Simulation summary

r2SCAN-D4/SMD//B3LYP-D4 gives the aqueous cleavage of the B-N bond of B(NH2)2-NHB(NH2)2 (a cluster model of boron nitride) by water (helped by H3PO4) (3 further explicit waters, etchant at 1 mol/L, associative path) (remark: this method missed its lab check) a G_rel of the reactant complex (RC) at 25 °C, with the infinitely separated reactants set to zero of -10.4 kJ/mol, a free energy of TS1 (B–O formation with H transfer) relative to the isolated reactants at 25 °C of 16.7 kJ/mol, a Gibbs energy change from the separated reactants to the first intermediate (adduct) at 25 °C of -29.2 kJ/mol, a ΔG of TS2 vs. separated reactants (H transfer, 25 °C) of -31.2 kJ/mol, a relative free energy at 25 °C of the adduct formed as the second intermediate, with the sum of the isolated reactants set to zero of -62.7 kJ/mol and a ΔG‡ for H transfer via TS3 measured from the separated reactants at 25 °C of -56.9 kJ/mol.
r2SCAN-D4/SMD//B3LYP-D4 gives the aqueous cleavage of the Al-N bond of AlCl2(H2O)-NH2 (a cluster model of AlN) by water (3 further explicit waters, in pure water, hydrolysis) (remark: this method missed its lab check; includes the metal's uptake of water; the metal may hold too few waters) a G_rel of the reactant complex (RC) at 25 °C, with the infinitely separated reactants set to zero of -6.9 kJ/mol, a Gibbs energy of activation Δ‡G from separated reactants (aluminum–nitrogen bond cleavage, T = 25 °C) of 28.5 kJ/mol and a ΔG of the product complex vs. separated reactants (25 °C) of -23.9 kJ/mol.
LC-ωPBE-D3(BJ)/SMD//B3LYP-D4 gives the aqueous cleavage of the Si-N bond of SiF3-N(SiH3)2 (a cluster model of silicon nitride) by water (6 further explicit waters, in pure water, associative path) (remark: this method missed its lab check) a G_rel of the reactant complex (RC) at 25 °C, with the infinitely separated reactants set to zero of 24.5 kJ/mol, a Gibbs energy change from the separated reactants to the first intermediate (adduct) at 25 °C of -6.6 kJ/mol, a ΔG of TS2 vs. separated reactants (H transfer, 25 °C) of 0.4 kJ/mol, a relative free energy at 25 °C of the adduct formed as the second intermediate, with the sum of the isolated reactants set to zero of -1.3 kJ/mol, a ΔG‡ for H transfer via TS3 measured from the separated reactants at 25 °C of 13.4 kJ/mol and a Gibbs free energy of the third intermediate (adduct) relative to the separated reactants at 25 °C of 4.1 kJ/mol.
PBE0-D3(BJ)/SMD//B3LYP-D4 predicts that Si-C scission in SiF3-CH2OH by H3O⁺-mediated hydrolysis in water, modelling a low-k film before or after plasma exposure (3 further explicit waters, etchant at 1 mol/L, associative path) (remark: this method missed its lab check; probably too high, as the hydronium must stay beside the bond) has a G_rel of the reactant complex (RC) at 25 °C, with the infinitely separated reactants set to zero of 28.7 kJ/mol, a Gibbs energy change at 25 °C on going from the separated reactants to transition state 1 (Si-O formation accompanied by 2 H transfers) of 59.1 kJ/mol, a free energy ΔG of the reaction intermediate referenced to infinitely separated reactants (adduct, 25 °C) of 40.5 kJ/mol, a ΔG‡_TS2 vs. infinitely separated reactants, Si-O formation, Si-C scission and H transfer, 25 °C of 161.4 kJ/mol and a ΔG of the product complex vs. separated reactants (25 °C) of -67.4 kJ/mol.